Computed values

[RPBE//rev-vdW-DF2] reaction MoCp(CO)(NO)* → MoCp(NO)* + CO* on Mo(321): activation energy (Ea) relative to the adsorbed reactant state = 0.54 eV
[r2SCAN molecular dynamics] rearranged form of fluorinated wurtzite ZnO(10-10), with F, recoil ejection of O from the surface, O sitting 1.75 Å below the top atom, 4-fold coordinated to substrate Zn, one run after a 7.915 eV kick straight out along the normal, lateral cell area 1.34 nm², 0 K: backward pull on the O atom 5.63 fs into the trajectory = 3.16 eV/Å, backward pull on the O atom 11.93 fs into the trajectory = 4.03 eV/Å, backward pull on the O atom 18.26 fs into the trajectory = 4.28 eV/Å, backward pull on the O atom 27.92 fs into the trajectory = 1.78 eV/Å, backward pull on the O atom 40.06 fs into the trajectory = 1.34 eV/Å, backward pull on the O atom 55.95 fs into the trajectory = 0.62 eV/Å